With optPBE-vdW, we obtain for Sr2Ti2O5 (space group Pmmm) an electronic density of states near the Fermi level (within about 0.2 eV) of 0.359 states/eV per atom.